compound	symmetry	theory	result
YZrP2	P4/mmm	DFT (r2SCAN)	Y–P nearest-neighbor distance 2.73 Å; Zr–P nearest-neighbor distance 2.73 Å
AuPb3	I-42m	DFT (r2SCAN)	interband contribution to ε<sub>2</sub> at 3 eV 13; interband contribution to ε<sub>2</sub> at 5 eV 4.0
SbS8Cl3	P-1	r²SCAN+rVV10 shifted to the HSE06 gap	photon energy hν at the 1 per micron onset of direct absorption 3.66 eV; calculated E<sub>onset</sub> − E<sub>g</sub> 0.15 eV; photon energy hν at the 10 per micron onset of direct absorption 4.05 eV; direct absorption coefficient at 589 nm 0.00 per μm; ideal solar cell efficiency for a 0.5 μm thick absorber with direct absorption only 0.7 %
MgMn<sub>3</sub>Te<sub>4</sub>	#115	r²SCAN+rVV10	average atomic basin volume of magnesium from Bader analysis 7.6 Å³; average atomic basin volume of manganese from Bader analysis 17.2 Å³; average atomic basin volume of tellurium from Bader analysis 48.2 Å³
Sr<sub>2</sub>RhIr<sub>3</sub>Si<sub>4</sub>	#115	DFT (r2SCAN)	ρλ along the worst axis 61.2 ×10⁻¹⁶ Ω m²
KAgMnBr<sub>6</sub>	#149	r²SCAN+U+rVV10	V<sub>zz</sub>(Mn) 0.056 ×10²¹ V/m²; manganese electric field gradient (EFG) asymmetry parameter 0.00; Mn quadrupolar coupling constant C<sub>Q</sub> (absolute value) 0.446 MHz; highest pure quadrupole resonance frequency of manganese 0.134 MHz; V<sub>zz</sub>(Br) 29.5 ×10²¹ V/m²; bromine electric field gradient (EFG) asymmetry parameter 0.74
HfRu3Al2	P4/mmm	DFT (r2SCAN)	Bader partial charge averaged over Hf sites 1.58 e; Bader partial charge averaged over Ru sites -1.79 e; Bader partial charge averaged over Al sites 1.90 e
MnSnGe2Br8	P-1	r²SCAN+U+rVV10	Ge–Br nearest-neighbor distance 2.54 Å; Mn–Br nearest-neighbor distance 2.64 Å; Sn–Br nearest-neighbor distance 2.94 Å
Sc3Pt2	R-3	DFT (r2SCAN)	reflectance at 450 nm 40 %; reflectance at 550 nm 51 %; reflectance at 633 nm 57 %; reflectance at 650 nm 58 %
C10H13ClN4O5S2	P-1	r²SCAN+rVV10	energy offset between the first and second valence bands 0.00 eV
Ca2ZnAs2	Cmc21	GW (G₀W₀@r²SCAN)	calculated lowest direct bandgap 1.87 eV; Z factor at the valence band edge 0.77; quasiparticle residue at the bottom of the conduction band 0.79; bandgap calculated with spin–orbit coupling (SOC) 1.81 eV; calculated minimum direct band gap with spin-orbit coupling 1.81 eV
TiNbSbO<sub>6</sub>	#2	DFT (r2SCAN)	Ti 3d electron count per atom (filled states) 1.9; occupied Ti 3d band center relative to the valence band maximum -3.59 eV; Nb 4d electron count per atom (filled states) 2.5; occupied Nb 4d band center relative to the valence band maximum -4.22 eV; Sb 5s electron count per atom (filled states) 1.6; occupied Sb 5s band center relative to the valence band maximum -5.84 eV